DFT results

When tetragonal AlB2N2P [I-4m2, #119] is calculated with LDA, the me* is 0.34 m₀.
We ran SCAN on zinc-blende cadmium(II) sulfide and found that its me* is 0.15 m₀. Experimentally, CdS (P63mc) has an electron mass of 0.21 m_e (average weighted mass).
We ran PBEsol+D3 on chalcopyrite-type LiPN2 (at 15 GPa) and found that its me* is 0.42 m₀.
When rock-salt calcia (at 12 GPa) is calculated with r2SCAN (remark: doubtful: the cell isn't fully relaxed), the me* is 0.54 m₀. When CaO (phase not stated) at ambient pressure is measured, the electron mass is 0.68 m_e (700 to 800 K, polaron, Hall mobility).
We ran PBEsol on delafossite CuRhO2 and found that its me* is 0.53 m₀.
When trigonal ordered Mg0.5Zn0.5O [P3m1, #156] (+3% uniaxial strain along [0001]) is calculated with PBEsol+D3, the me* is 0.25 m₀.
We ran GLLB-SC on caesium silver antimony chloride double perovskite [Fm-3m, #225] and found that its me* is 0.36 m₀.
We ran RPBE on cubic boron nitride (-2% biaxial strain in the (001) plane) and found that its me* is 0.39 m₀.
When cubic NaLi2Sb [Fm-3m, #225] is calculated with PBEsol, the me* is 0.26 m₀.
When tetragonal ordered Sn0.5Si0.5O2 [I4_1/amd, #141] is calculated with RPBE, the me* is 0.31 m₀.
We ran LDA on 2H-aluminium nitride (+2% biaxial strain in the (0001) plane, other dimensions held) and found that its me* is 0.31 m₀.
When rhombohedral ordered In0.75Ga0.25N [R-3m, #166] is calculated with PBEsol, the me* is 0.08 m₀.